Computed values

formula & symmetry & case & functional & remark & result \\
\hline
first intermediate in the cleavage of the Hf–O bond of the HfO2 cluster model Hf(OH)3-OHf(OH)3 by HF in aqueous solution & - & no further explicit waters, etchant at 1 mol/L, a path on which the metal first binds the new group; at this point: with the bond whole and a new group other than water on the metal & B3LYP-D4/C-PCM & - & Hf–O distance to the leaving group 1.995 Å; d(Hf–F) of the new bond 1.991 Å; angle between the newly bound group and the leaving group at the reaction center 97 deg \\
polar o-HfO2 co-doped on the cation sublattice with Al (12.5%) and W (6.25%) & - & zero pressure, one Hf26Al4W2O64 SQS & r²SCAN+rVV10 & - & average Bader charge per Al atom 2.60 e; average Bader charge per Hf atom 2.73 e; average Bader charge per W atom 3.12 e; average Bader charge per O atom -1.37 e \\
diamond(100)-(2×1), with one H on each dimer atom & - & surface C atom (bonded to 3 C, and to O of the adsorbate; level with the adsorbate-free surface's top heavy atom) beside reacted atomic O (turned into OH (with H from the slab, on C)), surface coverage 0.99 nm⁻² & r²SCAN on r²SCAN+rVV10 geometries & other products may be lower & ground-state QTAIM charge of C 0.49 e; Bader charge of C with the core hole (hole charge included) -0.44 e \\
bare (01-12) face of alpha-phase Fe2O3 & - & reaction Fe(OCH3)2* + CH3OH(g) → Fe(OCH3)3* + H* (on O) at a top Fe atom (originally bonded to 5 O), in-plane supercell area: 1.35 nm2 & rev-vdW-DF2//r²SCAN+rVV10 & not checked against measurements & ligand uptake energy (negative = exothermic) -1.04 eV \\
hydroxylated α-Al2O3(0001), with 15.3 bridging OH per nm² & - & F atom (in F4P; bonded to P; F-P 1.55 Å; one of 2 alike) of reacted PF5 (split into F4HOP (with OH from the slab, with no bond to the surface) and F (on Al)), coverage 0.73 per nm² & HSE06 ΔSCF on r²SCAN+rVV10 geometries & not checked against measurements; other products may be lower & F 1s binding energy shift with respect to the mean F bonded to P in the free PF5 molecule (5 atoms) -2.15 eV \\
gaseous Cu(Me-amd)2 & - & name: bis(N,N'-dimethylacetamidinato)copper & B2GP-PLYP-D3(BJ)//ωB97X-D3(BJ) & not checked against measurements; the double hybrid and the other functionals disagree & AEA with rearrangement upon electron attachment 2.51 eV \\
single Ir atom adsorbed at the B step edge (triangular microfacet) of Au(111) & - & - & r²SCAN+rVV10 & this method missed its lab check on metal adatoms; the adatom is metastable, as it's lower once it enters or rearranges the surface; functionals disagree on its spin & step-foot adsorption energy, E_ads = E(slab+atom) − E(slab) − E(atom) -4.694 eV \\
parallel-oriented bilayer of CaI2 undergoing interlayer sliding from AbC AbC to AbC BcA order & - & stacking listed bottom to top, anions in uppercase & r²SCAN+rVV10 & - & lattice constant a (taken from the isolated layer and kept fixed) 4.478 Å \\
aqueous etching reaction in which HF acts with H3PO4 to split the Si–N bond of Si(NHSiH3)2F-NHSiH3 (a model cluster for Si3N4) & - & 1 M pre-complexed etchant, +3 explicit H2O, associative route & ωB97M-V/SMD//B3LYP-D4 & this method missed its lab check & G(INT4, adduct) − G(separated reactants) at 25 °C -5.9 kJ mol⁻¹; free energy of intermediate 5 (adduct) at 25 °C with respect to the separated reactants -50.6 kJ mol⁻¹ \\
ZrSiO4 & I41/amd & vacancy-La pair (VO–LaZr), charge +2, spin 1/2, about C1 symmetry, nucleus: Zr with 8 O at 2.05 to 2.31 Å, 2.12 Å from the atom with the most spin & HSE & the defect's images may have set the spin's place; the isotropic part is numerically unsure by about 3 MHz; the isotropic part lacks core polarization & ⁹¹Zr hyperfine interaction tensor eigenvalue closest to zero 10.1 MHz; ⁹¹Zr hyperfine interaction tensor eigenvalue of second-largest magnitude 10.7 MHz; ⁹¹Zr hyperfine interaction tensor eigenvalue of greatest magnitude 11.8 MHz \\
interstitial H in amorphous In-Sn oxide (In:Sn = 9:1) & - & - & r²SCAN & a learned potential made the glass; not checked against measurements; the RPA puts such levels lower in energy & standard deviation across defect sites of the +1/-1 thermodynamic transition level (non-hydride configurations excluded at charge -1) 0.17 eV \\
inward diffusion of Cl at the Al-terminated Al3Ta(110) surface & - & 1.4 Cl atoms/nm², from its most stable site on the surface to that 2.15 to 5 Å deep & BEEF-vdW + harmonic transition-state theory on rescaled rev-vdW-DF2 geometries and vibrations & not checked against measurements; rough, as the saddle is mainly a motion of other atoms; the saddle leads to a state with a displaced host atom & log₁₀(k/s⁻¹) at 200 °C -65.7; log₁₀(k/s⁻¹) at 300 °C -52.1; log₁₀(k/s⁻¹) at 400 °C -42.6 \\
Pt & Fm-3m & interstitial F at the dislocation whose line lies at 60° to its 1/2⟨110⟩ Burgers vector, b = 1/2⟨110⟩, line direction ⟨110⟩, slip plane (111), defect spacing of 8.3 Å along the line & RPBE on PBEsol geometries & the same calculation in r2SCAN missed its lab check in other metals & defect–dislocation binding energy, positive for attraction 2.57 eV \\
elementary step NbBr5* → NbBr4* + Br* on the Br-precovered (6.5 per nm²) Si-terminated NbSi2(10-12) surface & - & periodic surface cell of 1.53 square nanometres & optB88-vdW//rev-vdW-DF2 & the same calculation in rev-vdW-DF2 missed its lab check on clean surfaces' barriers; the surface itself rearranges; the barrier may be far too high, as the top wasn't joined to the reactant; no saddle, as the path falls straight to the products & E_max(proposed path) − E(adsorbed reactant) 0.48 eV \\
bare m-ZrO2(-111) surface & - & ordered monolayer of the amine C10H6F17N (R-NH2 → RNH2*, R = 1H,1H,2H,2H-perfluorodecyl), packing density 3.38 molecules/nm², 3 per supercell & r²SCAN+rVV10 on rev-vdW-DF2 geometries & this kind of calculation missed its lab check; such changes were mostly too negative & work function shift relative to the uncoated surface, from the vacuum potential step in the absence of band bending -1.03 eV \\
In2O3(111) (bixbyite, hydroxylated, bridging OH: 3.4 nm⁻²) & - & C atom (in C12H33HfN4; bonded to 3 H and N; C-N 1.46 Å; one of 3 alike) of reacted Hf(NEtMe)4 (turned into C12H33HfN4 (with H from the slab, on O)), surface coverage 0.56 nm⁻² & r²SCAN+rVV10 & other products may be lower & minimum C–H bond length 1.09 Å; maximum bond distance r_max(C–H) 1.10 Å; height relative to the topmost heavy atom of the surface before adsorption 2.5 Å \\